At the a collision-limit estimate on PBE0-D3(BJ) level, the gas-phase reaction SiH2(OH2) → SiH2 + H2O (remark: not checked against measurements) shows a log10 of an upper bound on the high-pressure rate constant in s⁻¹ (200 °C) of 8.8, a log10 of an upper bound on the high-pressure rate constant in s⁻¹ (300 °C) of 10.1 and a log10 of an upper bound on the high-pressure rate constant in s⁻¹ (400 °C) of 10.9.

At the a collision-limit estimate on ωB97M(2)//PBE0-D3(BJ) level, the gas-phase reaction Si(NH2)4 → Si(NH2)3 + NH2 (remark: not checked against measurements) shows a log10 of an upper bound on the high-pressure rate constant in s⁻¹ (200 °C) of -33.4, a log10 of an upper bound on the high-pressure rate constant in s⁻¹ (300 °C) of -24.1 and a log10 of an upper bound on the high-pressure rate constant in s⁻¹ (400 °C) of -17.6.